Simulation summary

| Compound | Symmetry | Case | Functional | Remark | Result |
|---|---|---|---|---|---|
| clean amorphous Al2O3 surface | - | C atom (in C2H6Al; bonded to 3 H and Al) of reacted AlMe2Cl (split into C2H6Al (on Al and O) and Cl (on Al)), adsorbed at a surface density of 0.90 × 10¹⁴ per cm² | PBEsol ΔSCF on r2SCAN+rVV10 geometries | not checked against measurements; one small patch, and a learned potential made the glass; other products may be lower | C 1s core-level shift with respect to C bound to 3 H and Al in gaseous dimethylaluminum chloride -0.34 eV |
| pristine RuAl(110) | - | surface Ru atom (bonded to 6 Al and 4 Ru, and to Br of the adsorbate; 0.1 Å above the adsorbate-free surface's top heavy atom; one of 4 alike) beside intact adsorbed TiBr4, adsorbed at a surface density of 1.00 × 10¹⁴ per cm² | RPBE ΔSCF on r2SCAN+rVV10 geometries | its lab check passed, but had no case like this; partly dissociated, with a bond stretched by over 18%; at best metastable, as a reacted form is lower | Ru 3d5/2 relative binding energy (substrate line set to zero) -0.04 eV |
| gas-phase ion-pair formation e⁻ + BMe2(CH2tBu) → BMe(CH2tBu)⁺ + CH3⁻ + e⁻ | - | - | B2GP-PLYP-D3(BJ)//ωB97X-D3(BJ) | not checked against measurements | 0 K thermochemical limit for the reaction 9.97 eV |
| nickel–germanium neutral-atom pair in isolation | - | lowest state identified, atoms colliding head-on, vs. initial relative kinetic energy | scalar-relativistic r2SCAN | not checked against measurements | r_min at 1000 eV 0.554 Å; r_min at 3000 eV 0.3892 Å |
| beta-Ga2O3 | C2/m, #12 | antimony replacing gallium (Sb_Ga), oct. Ga site, uncharged, defect conc. 1E20/cm³ | r2SCAN + T-matrix and Boltzmann transport | this method missed its lab check | avg. phonon-defect relaxation rate 1/τ_def (f = 1.5 THz) 190 ns⁻¹; avg. phonon-defect relaxation rate 1/τ_def (f = 2 THz) 32 ns⁻¹; avg. phonon-defect relaxation rate 1/τ_def (f = 3 THz) 83 ns⁻¹; avg. phonon-defect relaxation rate 1/τ_def (f = 4 THz) 87 ns⁻¹; avg. phonon-defect relaxation rate 1/τ_def (f = 6 THz) 71 ns⁻¹ |
| Si2N2O | Cmc21 | vacancy of N next to interstitial H, charge -1, spin 1/2, about C1 symmetry, nucleus: H with 1 Si at 1.54 Å, part of the defect, 1.54 Å from the atom with the most spin | DD-PBE0 on HSE06 geometries | this charge is never the stable one | ¹H isotropic hyperfine coupling constant 103 MHz; axial component b of the ¹H hyperfine tensor (with A∥ = a + 2b) -4.32 MHz; integrated spin magnetization in the atom's Voronoi volume 0.128 electrons |
| GaSb | F-43m, #216 | N substituting for Sb at the (110) antiphase boundary, defect charge of 0 | PBEsol on rescaled r2SCAN geometries (VASP) | not checked against measurements | E_seg at the site nearest the fault plane, negative for binding 0.297 eV; segregation energy at the lowest-energy site near the fault (negative = bound) -0.066 eV |
| AsIn | - | rhodium replacing indium (Rh_In) | DD-RSH-CAM | a lower state may be missing; this method missed its lab check | maximum stable charge state 1 e; lower limit of the stable charge states 0.00 e |